Simulation summary

* ZnMn2O4 in I41/amd: r²SCAN+U and HSE06 electronic contribution to the dielectric constant 4.52, lattice contribution to the static dielectric constant 6.16, refractive index 2.13, birefringence Δn 0.254, reflectance in the transparent region below the gap 0.130, αel 9.77 Å³ per formula unit [experimental value: refractive index = 2.1 (at 589 nm, least principal value)]
* bismuth tantalate in #2: r2SCAN electronic contribution to the dielectric constant 5.57, lattice contribution to the static dielectric constant 46.9, refractive index 2.36, birefringence Δn 0.108, reflectance in the transparent region below the gap 0.164, αel 11.8 Å³ per formula unit
* CdS₂Zn in #122: HSE06 electronic contribution to the dielectric constant 5.18, refractive index 2.28, birefringence Δn 0.019, reflectance in the transparent region below the gap 0.152, αel 12.4 Å³ per formula unit
* AgAsBa in #187: r²SCAN and r²SCAN+rVV10 electronic contribution to the dielectric constant 12.6, lattice contribution to the static dielectric constant 9.07, refractive index 3.56, birefringence Δn 0.984, reflectance in the transparent region below the gap 0.315, αel 15.6 Å³ per formula unit
* CdMgO₂ in #160: HSE06 electronic contribution to the dielectric constant 3.55, refractive index 1.89, birefringence Δn 0.013, reflectance in the transparent region below the gap 0.094, αel 6.13 Å³ per formula unit
* SrBeF4 in P21/c: HSE06 electronic contribution to the dielectric constant 2.05, refractive index 1.43, birefringence Δn 0.009, reflectance in the transparent region below the gap 0.032, αel 4.59 Å³ per formula unit
* HfMgO₁₂S₃ in #161: r2SCAN (remark: has imaginary modes) electronic contribution to the dielectric constant 2.48, refractive index 1.57, birefringence Δn 0.017, reflectance in the transparent region below the gap 0.050, αel 19.4 Å³ per formula unit, highest polar LO phonon frequency 1344 cm^-1
* AgLaS₂SeSr in #63: HSE06 electronic contribution to the dielectric constant 5.59, refractive index 2.36, birefringence Δn 0.153, reflectance in the transparent region below the gap 0.164, αel 22.4 Å³ per formula unit
* HfO₈Zr₃ in #2: r2SCAN electronic contribution to the dielectric constant 4.78, lattice contribution to the static dielectric constant 14.7, refractive index 2.19, birefringence Δn 0.092, reflectance in the transparent region below the gap 0.139, αel 18.7 Å³ per formula unit
* Ba2ZnAsN in P21/m: r²SCAN and r²SCAN+rVV10 electronic contribution to the dielectric constant 8.24, lattice contribution to the static dielectric constant 13.9, refractive index 2.87, birefringence Δn 0.585, reflectance in the transparent region below the gap 0.233, αel 21.7 Å³ per formula unit
* BaCa2PtO5 in Immm: r2SCAN (remark: has imaginary modes) electronic contribution to the dielectric constant 4.81, refractive index 2.19, birefringence Δn 0.133, reflectance in the transparent region below the gap 0.140, αel 16.9 Å³ per formula unit, highest polar LO phonon frequency 818 cm^-1
* O₄RhScZn in #74: HSE06 electronic contribution to the dielectric constant 4.71, refractive index 2.17, birefringence Δn 0.137, reflectance in the transparent region below the gap 0.136, αel 10.5 Å³ per formula unit